1. Mn_3 cluster on the clean m-HfO2(-111) surface, lowest-energy structure found, unreacted with the surface: DFT (PBEsol) (remark: the same calculation in r2SCAN+rVV10 missed its lab check) per-atom atomization energy of the supported cluster, to free atoms and the bare surface 2.19 eV
2. Mn_2 on clean Ge(100)-p(2×2) with buckled dimers, lowest-energy structure found, surface reactions included: DFT (PBEsol) (remark: the same calculation in r2SCAN+rVV10 missed its lab check; it reacts with the surface, and a lower structure may well be missing; its magnetic state differs between methods) per-atom atomization energy of the supported cluster, to free atoms and the bare surface 3.27 eV
3. a 5-atom Sn cluster on monolayer WSe2, lowest form found, unreacted with the surface: rev-vdW-DF2 (remark: the same calculation in r2SCAN+rVV10 missed its lab check; the program warned about an electronic state) per-atom atomization energy of the supported cluster, to free atoms and the bare surface 2.63 eV
4. a 2-atom Sn cluster on bare GaN(10-10), lowest form found, unreacted with the surface: DFT (PBEsol) (remark: the same calculation in r2SCAN+rVV10 missed its lab check; the program warned about an electronic state) per-atom atomization energy of the supported cluster, to free atoms and the bare surface 3.26 eV
5. 4-atom platinum nucleus on the clean AlN(10-10) surface, lowest-energy structure found, unreacted with the surface: DFT (PBEsol) (remark: the same calculation in r2SCAN+rVV10 missed its lab check; a larger cell may hold a lower, longer shape; the program warned about an electronic state) per-atom atomization energy of the supported cluster, to free atoms and the bare surface 5.25 eV
6. 5-atom platinum nucleus on the clean MgO(100) surface, lowest-energy structure found, unreacted with the surface: DFT (PBEsol) (remark: the same calculation in r2SCAN+rVV10 missed its lab check; the program warned about an electronic state) per-atom atomization energy of the supported cluster, to free atoms and the bare surface 4.39 eV
7. Pt_5 on clean β-Mo2N(001), lowest-energy structure found, unreacted with the surface: DFT (PBEsol) (remark: the same calculation in r2SCAN+rVV10 missed its lab check; the program warned about an electronic state) per-atom atomization energy of the supported cluster, to free atoms and the bare surface 6.42 eV
8. adsorbed niobium cluster of 4 atoms on single-layer MoS2, lowest-energy structure found, unreacted with the surface: rev-vdW-DF2 (remark: the same calculation in r2SCAN+rVV10 missed its lab check; rests on an intact structure that is metastable against reacting with the surface; the program warned about an electronic state) per-atom atomization energy of the supported cluster, to free atoms and the bare surface 4.96 eV